DFT results

VGaRu2 (P4/mmm); hybrid DFT (HSE06); heat of formation -0.61 eV/atom
Ba2AgAuSb2 (P-6m2); DFT (r2SCAN); heat of formation -1.00 eV/atom